Calculated properties

1. Mo₂Ru₅ (11-20) surface (R-3m, rhombohedral), film thickness 6.7 Å: r²SCAN work function 4.34 eV
2. W₇Co₆ (10-11) surface (R-3m, rhombohedral), film thickness 12.2 Å: HSE work function 4.69 eV
3. Ca2AlF8 (C2/m), (100) surface, 8.8 Å film: WC work function 7.61 eV
4. Ti₃Sb (101) surface (I4/mcm, tetragonal), film thickness 9.3 Å: GGA-PBEsol work function 3.70 eV
5. IrNi3 (P4/mmm), (110) surface, 9.2 Å film: r2SCAN+rVV10 work function 5.17 eV
6. Ba₄Mg₅La (110) surface (P4/mmm, tetragonal), film thickness 8.9 Å: SOGGA work function 2.66 eV
7. MnAsSe, (001)-oriented slab, approximately 8 Å thick, indexed in the ordered unit cell, with Bi on the outermost As sites: GGA-PBEsol work function 4.49 eV
8. SrLa2Cu6 (P6/mmm), (10-10) surface, 6.4 Å film: r2SCAN+SOC work function 3.27 eV
9. Co₅Ge₃ (10-11) surface (P6₃/mcm, hexagonal), film thickness 7.4 Å: r²SCAN work function 4.46 eV
10. LaAg₂Sn₂ (100) surface (I4/mmm, tetragonal), film thickness 6.8 Å: r2SCAN+SOC work function 3.85 eV
11. TiNb₂Ru₃ (110) surface (P4/mmm, tetragonal), film thickness 10.7 Å: LDA work function 4.65 eV
12. CaPtPdGa₂ (100) surface (P4/nmm, tetragonal), film thickness 8.2 Å: GGA-PBEsol work function 3.82 eV
13. BaPdAs, (11-20)-oriented slab, about 9 Å thick, with platinum in place of the outermost palladium: GGA-PBEsol work function 3.40 eV
14. BaSc4Al5 (P4/mmm), (101) surface, 13.6 Å film: BEEF-vdW work function 3.42 eV
15. Ta₂AuAl (110) surface (P4/mmm, tetragonal), film thickness 8.1 Å: BEEF-vdW work function 4.28 eV
16. V₂Fe (10-10) surface (P-3m1, trigonal), film thickness 14.0 Å: BEEF-vdW work function 4.18 eV
17. PdAuSnSb, (11-20)-oriented slab, slab thickness of about 8 Å: optPBE-vdW work function 4.75 eV
18. VNi₅ (110) surface (C2/m, monoclinic), film thickness 6.3 Å: r²SCAN work function 4.80 eV
19. Sc2NbSi2 (P4/mbm), (100) surface, 13.7 Å film: r²SCAN work function 3.57 eV
20. Hf₄C₂AsTe (11-20) surface (P-6m2, hexagonal), film thickness 8.6 Å: HSE12s work function 3.94 eV
21. Ta₆CrRu (100) surface (I4/mmm, tetragonal), film thickness 4.5 Å: r2SCAN+rVV10 work function 4.66 eV
22. WPd₄, (001)-oriented slab, about 8 Å thick, with silver in place of the outermost palladium: LDA work function 4.82 eV
23. LaY₂In₃ (110) surface (P4/mmm, tetragonal), film thickness 5.3 Å: r²SCAN work function 3.29 eV
24. Mn3Ga4 (R-3m), (0001) surface, 13.0 Å film: r²SCAN work function 4.57 eV